First-principles data

Q: What does PBEsol ΔSCF on r²SCAN+rVV10 geometries give for a C atom (in C6H17HfN2; bonded to 3 H and N; 3.2 Å above the adsorbate-free surface's top heavy atom) of the adsorbed product of the step O-Hf(NEtMe)3* + H2 → O-HfH(NEtMe)2* + HNEtMe (earlier: Hf(NEtMe)4 binds at O-H and loses NEtMe as HNEtMe) on hydroxylated α-cristobalite SiO2(101) (single silanols, 4.9 OH/nm²) (surface coverage 0.61 nm⁻²) (remark: not checked against measurements; the product may have lower forms)?
A: The C 1s binding energy shift vs. C bound to 3 H and N in gaseous TEMAH is 0.44 eV.

Q: What does RPBE//rev-vdW-DF2 give for the splitting of an AlBr adsorbate into aluminum and bromine adatoms on the Al3Ti(110) face terminated by its aluminum layer (remark: this method puts whole depositions too far uphill)?
A: The energy of reaction with all species adsorbed separately is 0.27 eV.

Task: estimate the r²SCAN on HSE06 geometries result for the nitrogen–vacancy complex (N_O–Va_O) in polar orthorhombic hafnium oxide (Pca21) (charge 0, spin 1/2, on the O site with 3 Hf at a mean 2.10 Å and the O site with 4 Hf at a mean 2.18 Å, about C1 symmetry, nucleus: O with 4 Hf at 2.13 to 2.29 Å, 2.13 Å from the atom with the most spin) (remark: the electron may be partly the host's own; in a test radical the isotropic part was over 25% off the all-electron value).
Answer: a_iso(¹⁷O) -15.2 MHz and ¹⁷O anisotropic HFCC A_aniso (A∥ = A_iso + 2A_aniso) -2.23 MHz

Q: What does PBE0-D3(BJ)//ωB97X-D3(BJ) give for the gas-phase dissociation PhSH → C6H5S (SMILES [S]c1ccccc1) + H (parent molecule: benzenethiol) (remark: not checked against measurements)?
A: The dissociation energy at 0 K is 3.26 eV.